| Compound | Symmetry | System | Method | Remark | Result |
|---|---|---|---|---|---|
| Al$_2$SnFe$_3$ | P4/mmm | - | PBEsol | - | bulk modulus 185 GPa |
| FeCu$_2$GeSe$_4$ | I$\bar{4}$2m | - | AM05+SOC | - | magnetization M 0.00 Bohr magnetons per atom |
| Ca$_2$BaS$_3$ | P$\bar{3}$m1 | - | PBEsol | without LO-TO splitting | highest Γ-point phonon frequency 299 cm-1 |
| NdRhIn2 | Cmcm | - | SevenNet-l3i5 (machine-learned potential) | - | lowest q = 0 optical phonon frequency ν$_{opt}$ (minus sign if imaginary) 57.17 cm-1 |
| Mo | Im-3m | - | PBEsol+DMFT | - | largest long-lived d-shell local moment in the paramagnetic state 0.000 Bohr magnetons; largest instantaneous d-shell magnetic moment 1.749 Bohr magnetons; mass enhancement m*/m 1.102 |
| Ga$_4$BSb$_5$ | R3m | - | r²SCAN | - | calculated energy gap 0.00 eV |
| Zn$_2$Au$_2$LaBa | P$\bar{3}$m1 | - | HSE06 | - | cell volume per atom 26.3 Å^3/atom |
| HgPbF6 | R-3 | - | SCAN+rVV10 | doubtful: it relaxed to a cell whose proportions differ from the given one's by over 8% | formation energy from the elements -1.84 eV atom⁻¹ |
| CsYTe2 | R3m | - | r²SCAN | - | electron band mass 0.52 m0 |
| AlB$_2$N$_3$ | P$\bar{4}$m2 | +1.5% biaxial strain in the (001) plane | PBEsol | - | calculated energy gap 2.20 eV |
| RhFr$_2$F$_5$ | P4/mmm | -1% biaxial strain in the (001) plane | r2SCAN+D3(BJ) | - | largest local magnetic moment (spin contribution) 0.000 Bohr magnetons; strain energy E$_s$ 0.618 meV/atom; mean in-plane normal stress in the tension-positive convention -0.435 GPa |
| ordered Mg$_{0.25}$Zn$_{0.75}$Se$_{0.75}$Te$_{0.25}$ | Amm2 | - | PBEsol | - | bulk modulus 56 GPa |
| Pd$_3$Rb$_2$Se$_4$ | Fmmm | - | HSE06 | - | lowest q = 0 optical phonon frequency ν$_{opt}$ (minus sign if imaginary) 46.37 cm-1 |
| InTi$_2$YC | P4/mmm | - | r²SCAN | - | mean density of states in a window of roughly ±0.2 eV centred on E$_F$ 0.804 states/eV per atom |
| PtCoCaO$_6$ | P312 | - | r2SCAN+rVV10 | - | formation energy from the elements -1.33 eV atom⁻¹ |
| A15 vanadium-gallium | Pm$\bar{3}$n | +1.8% shear strain between [110] and [001] | PET-MAD-S 1.6 (machine-learned potential) | - | lowest q = 0 optical phonon frequency ν$_{opt}$ (minus sign if imaginary) 100.8 cm-1 |
| ordered Sc$_{0.5}$Al$_{0.5}$N | R3m | at 16 GPa | GW (G₀W₀@PBE) | - | calculated energy gap 4.15 eV |
| Ru$_2$Ti$_2$CN | Imm2 | - | PET-OMAD-S (machine-learned potential) | - | bulk modulus 196 GPa |
| GaSnAgF$_6$ | P312 | -3% biaxial strain in the (11-20) plane | HSE03 | - | calculated energy gap 3.90 eV |
| CuPdScGe$_2$ | I$\bar{4}$m2 | -3.6% biaxial strain in the (001) plane, other dimensions held | r²SCAN | without LO-TO splitting | highest Γ-point phonon frequency 338 cm-1 |
| In$_2$Pd$_3$AgAu$_2$ | C222 | - | r²SCAN | - | formation energy from the elements -0.35 eV atom⁻¹ |
| RuCu7 | Fm-3m | - | r²SCAN | - | electrical resistivity at 300 K 16.3 μΩ cm |
| SnGeSSe | R3m | at 0.5 GPa | SCAN | - | calculated energy gap 0.40 eV |
| Sn$_3$SeS$_5$ | P3m1 | - | rVV10 | - | bulk modulus 36 GPa |